compound & space group & system & functional & result \\
\hline
AgAuMgLa & R3m, rhombohedral & - & LAK & density of states within about 0.2 eV of the Fermi level 0.721 states/eV per atom; mean Fermi velocity 4.832 10⁵ m/s \\
Ir5Sr & P6/mmm, hexagonal & - & DFT (r2SCAN) & density 16.31 g/cm³; mean distance to the nearest neighbour 2.714 Å; lattice constant a 5.381 Å; lattice constant c 4.258 Å; mean distance from the Ir site to its first shell of neighbours 2.654 Å \\
InTl2ScCl6 & R3, rhombohedral & under uniaxial strain of -3% in the [1-100] direction & hybrid DFT (HSE06) & calculated smallest direct gap 3.664 eV \\
A15 IrNb3 & - & - & MACE-MPA-0 (machine-learned potential) & lowest optical phonon at the zone centre (negative if imaginary) 70.12 cm⁻¹ \\